According to ωB97X-D3(BJ), gaseous LaH(NMe2)2 (name: bis(dimethylamido)hydridolanthanum) has a Hirshfeld charge of the lanthanum atom of 0.83 e, a Hirshfeld charge of the monatomic H ligand on the La center of -0.31 e and a Hirshfeld fragment charge of each dimethylamide ligand of -0.26 e.